Simulation summary

Crystal, Space group, Case, Method, Remark, Result
rocksalt plutonium antimonide(001) surface, -, film 9.2 angstroms in thickness, PBEsol+SOC, -, density of electronic states g(E) within roughly 0.2 eV on either side of the Fermi level 3.697 states/eV per atom; maximum atom-resolved spin moment 4.704 μB; magnitude of the largest atomic orbital magnetic moment 3.034 μB
VTaIn6O8, "Pmm2, no. 25", -, r2SCAN0, doubtful: it includes the strain energy of another functional's geometry, "E_mix (ref. In3VO4 and In3TaO4, both Imm2) 7.850 meV/atom"
Ni2Ru4ScHf5, "I4/mmm, no. 139", -, HSE, -, calculated bandgap 0.00 eV
Ga8Pt6Si, "R-3, no. 148", "neutral Ga monovacancy (11-fold site), 30-atom cell, chemical potentials of the pure elements", r2SCAN+SOC, doubtful: it includes the strain energy of another functional's geometry, energy of formation 0.85 eV
Zn4Mg3Se7, "R3m, no. 160", "Al incorporated on the Zn sublattice (site 3 of 4), with 8.33% aluminum", HSE, "doubtful: the k-mesh, or the interpolation on it, may be too coarse", calculated widest band gap in the vicinity of the Fermi level 2.500 eV
TiMnGaC, P63mc, -, MACE-MPA-0 (machine-learned potential), without LO-TO splitting, highest-frequency Γ mode without LO–TO splitting 543 cm-1
Hf3ZrCo4Zn2, C2, -, GGA-PBEsol, doubtful: it relaxed to a cell whose proportions differ from the given one's by over 8%, enthalpy of formation -0.40 eV atom⁻¹
SnNiMn(110) surface, "F-43m, no. 216", film 10.2 angstroms in thickness, MS-B86bl, -, WF 4.21 eV
ordered MgGe0.5Si0.5O3, "P21/c, no. 14", "neutral Si monovacancy, 40-atom host supercell", GGA-PBEsol, -, net spin magnetic moment per cell 4 μB; maximum atom-resolved spin moment 0.410 μB
ZnBe2Te3(010) surface, "Cc, no. 9", film 12.2 angstroms in thickness, r2SCAN+rVV10, -, EA 3.26 eV
NiSr2Ge2, "C2/m, no. 12", -, GGA-PBEsol, -, density of electronic states g(E) within roughly 0.4 eV on either side of the Fermi level 0.617 states/eV per atom
NiRb2F5, "P4/mmm, no. 123", "Cs incorporated on the Rb sublattice, site fraction 1/8", r2SCAN+rVV10, -, net spin magnetic moment per cell 4 μB; maximum atom-resolved spin moment 0.911 μB